Computed values

When AuAsTe₄ in C2/m, no. 12 (at a pressure of 3 GPa) is calculated with optB88-vdW, the D(E) averaged from about 0.2 eV below to about 0.2 eV above E_F is 0.487 states/eV per atom.
When Zr2CoNi in P21/m (+1% biaxial strain in the (001) plane) is calculated with HSE06, the calculated band gap E_g is 0.00 eV.
We ran evGW0@r2SCAN on ZrSn₂S₃Se₃ in P3m1, no. 156 (at a pressure of 2 GPa) and found that its calculated band gap E_g is 1.32 eV.
When InCa₂SbO₆ in C2/m, no. 12 is calculated with BLYP (remark: doubtful: it includes the strain energy of another functional's geometry), the heat of formation is -2.20 eV/atom.
When Mo2RhCo in Pmmm (+1.2% uniaxial strain along [001]) is calculated with SCAN+rVV10, the D(E) averaged from about 0.2 eV below to about 0.2 eV above E_F is 0.555 states/eV per atom and the average electron speed at the Fermi level is 5.235 10⁵ m/s.
We ran LDA on TiClI3 in P63mc (at 3 GPa) and found that its V/N is 31.1 Å³/atom.
We ran OFR2 on Nb₂HfN in P4/nmm, no. 129 (+2% isotropic strain within the (001) plane) (remark: doubtful: the average over energy may be far from the value at the Fermi level itself, and can even change the other way) and found that its D(E) averaged from about 0.2 eV below to about 0.2 eV above E_F is 0.682 states/eV per atom.
When TaLaMg₂O₆ in P2₁/c, no. 14 is calculated with MACE-MPA-0+D3(BJ) (machine-learned potential), the polycrystalline shear modulus in the Voigt-Reuss-Hill approximation is 71.13 GPa, the Young's modulus (Voigt–Reuss–Hill average) is 184.0 GPa, the Hill-averaged Poisson ratio is 0.293, the polycrystalline longitudinal sound velocity is 6.252 km s⁻¹, the speed of sound (shear waves, polycrystal) is 3.382 km s⁻¹ and the elastic-constant Debye temperature T_D is 485.5 K.